Computed values

formula & case & functional & remark & adsorption energy for molecular (undissociated) adsorption, negative if favourable [eV] \\
\hline
a-SiO2 slab with 4.1 surface OH per nm² & tetrakis(dimethylamido)hafnium adsorbed on a full inhibitor layer of butyltrihydroxysilane (bound by Si(nBu)(OH)3 + H* → SiC4H11O2* + H2O; 2.8 per nm²), 1.45 nm² of surface per supercell & r2SCAN+rVV10 & not checked against measurements; one patch of a glass that a learned potential made; the slab has a lower form & -1.40 \\